Computed values

## ScYCl3 [No. 12]
the learned potential PET-MAD results
height above the crystal of the lowest other structure found, in a learned potential at its own relaxed structures: 86 meV per atom